Calculated properties

ordered ZnSnAs1.5P0.5 (C2) | G0W0 with spin-orbit coupling | calculated band gap: 0.8 eV
K3Mg2H7 (I4/mmm) | r2SCAN meta-GGA | calculated band gap: 4.1 eV
K2Bi2O5 (Ima2) | HSE06 hybrid DFT (remark: without spin-orbit coupling) | calculated band gap: 0.0 eV
PbAl2O(BO3)2 (R32) | HSE06 hybrid DFT | calculated band gap: 5.9 eV
YSb3Te6 (R3m) | HSE06 hybrid DFT | calculated band gap: 0.8 eV
Sr4V4O11 (Pm) | r2SCAN+U | calculated band gap: 0.4 eV
ordered In0.5Al0.5Sb (P-4m2) | GW (G₀W₀@r2SCAN) | calculated band gap: 1.3 eV
SbI (C2/m) | HSE06 hybrid DFT | calculated band gap: 1.3 eV
Ba2O(SO4) (I4/mcm) | r2SCAN meta-GGA | calculated band gap: 2.6 eV
Cu2GaBS4 (I-42m) | HSE06 hybrid DFT | calculated band gap: 1.9 eV
Ba3SiO5 (I4/mcm) | HSE06 hybrid DFT | calculated band gap: 5.0 eV
BaBS3 (P1) | HSE06 hybrid DFT | calculated band gap: 2.5 eV
AgAl4 (R-3m) | r2SCAN meta-GGA | calculated band gap: 0.0 eV
Ba2ZnO3 (Pnma) | HSE06 hybrid DFT | calculated band gap: 4.0 eV
ordered ZnSnAs0.5P1.5 (C2) | G0W0 with spin-orbit coupling | calculated band gap: 1.4 eV
PbAc2I2 (R-3m) | HSE06 hybrid DFT | calculated band gap: 0.7 eV